Compound & Space group & System & Functional & Remark & net magnetic moment of the simulation cell (spin only) [μ_B] & Highest spin magnetic moment among all atomic sites [μ_B] \\
\hline
NaPbIrH6 & F-43m & Ni substituting for Ir, 1 in 4 & r²SCAN & doubtful: the moment doesn't fit the electron count, so bands are partly filled on this k-mesh & 0.852 & 0.357 \\
BaHAt & P4/nmm, tetragonal & neutral Ba self-interstitial (Ba_i), 24-atom simulation cell & r²SCAN+rVV10 & - & 1.995 & 0.140 \\
K2Cu3Ge5O14 & P-1 & In substituting for Ge (site 3 of 3), 1 in 5 & PBEsol & - & 2 & 0.516 \\
M'-LuTaO4 & P2/c, monoclinic & Na at the Lu position (Na_Lu), substitution level 1/4 & vdW-DF2 & - & 2 & 0.449 \\